Calculated properties

Lu₂AsBi in R3̄m, biaxial ε∥ = +1.2%, (0001) plane by HSE (remark: without LO-TO splitting) => highest-frequency Γ mode without LO–TO splitting 159 cm⁻¹
Nb₃Co₂Cu in P3̄m1, uniaxial [112̄0] strain of -2% by HSE => atomic volume 14.0 Å3/atom
CaMgAsCl in R3̄m by SCAN+rVV10 => atomic volume 24.3 Å3/atom
NaGaGeO₄ in I4̄ by HSE => lattice constant a 5.092 Å, c-axis lattice parameter 7.852 Å, ρ_calc 3.741 g/cm3, ⟨dNN⟩ 1.852 Å
wurtzite GaN in P63mc by r²SCAN => largest normal-mode wavenumber at the simulation cell's Brillouin-zone center 696.7 cm⁻¹
AuPS₂ in Pm by r2SCAN+D4 => hole eff. mass (directional harmonic avg.) 0.823 mₑ
ordered Mg₀.₂₅Zn₀.₇₅O in P4̄3m by PET-OMAD-S (machine-learned potential) => average κL at 300 K 32.60 W/m-K, mean κ_lat of the monoisotopic crystal at T = 300 K 35.15 W/m-K
LaPdMnGe₂ in I4̄m2, 20 GPa by WC => electronic DOS in a window of about ±0.2 eV centered on the Fermi energy 0.799 states/eV per atom, spin polarization near EF -2.87 %, maximum site-projected spin moment 2.689 μ_B